Simulation summary

Formula & Space group & System & Theory & Volume [Å³ per atom] \\
\hline
Mo₂Cr₃Fe & R3̄m & +3% uniaxial strain along [11-20] & PET-OMat-S (machine-learned potential) & 13 \\
TaRu₃ & P6₃/mmc & - & GGA-PBEsol & 14 \\